Calculated properties

Zn2Ge2P2SbAs (space group P1) (+1.6% biaxial strain in the (001) plane) was studied in DFT (PBEsol), where its atomic volume equals 22.6 A^3/atom. HfRh2Zn (space group Fm-3m) was studied in hybrid DFT (HSE06), where its atomic volume equals 15.1 A^3/atom.